Ca2NbSnO6 (I4/m); PBEsol; volume per atom: 12.8 Å3/atom
LaIrPb3 (I4mm); PET-MAD-S 1.6 (machine-learned potential); volume per atom: 27.9 Å3/atom